1. ordered Zr0.5Hf0.5Si0.5Ge0.5 in #25: BLYP density of states N(E) averaged over approximately EF ± 0.2 eV 0.378 states/eV per atom
2. magnesium manganese sulfide (MgMn4S6) in #148: PET-OMat-S (machine-learned potential) cell volume per atom 17.8 Å3/atom